DD-PBE0 on HSE06 geometries run on o-hafnia (Pca2₁), pair made of a Ti substitutional on Hf and a F substitutional on O, charge +2, spin 1/2, on the O site with 3 Hf at a mean 2.10 Å, about C1 symmetry, nucleus: O with 1 Ti at 2.10 Å, 2 Hf at 2.16 to 2.33 Å and 1 O at 2.23 Å, with the most spin (remark: the electron may be partly the host's own) finished: a_iso(¹⁷O) = -58.0 MHz, ¹⁷O anisotropic HFCC A_aniso (A∥ = A_iso + 2A_aniso) = -91.6 MHz, eQV_zz/h at the ¹⁷O nucleus = -8.41 MHz, site spin magnetisation (Voronoi-cell integration) = 0.583 electrons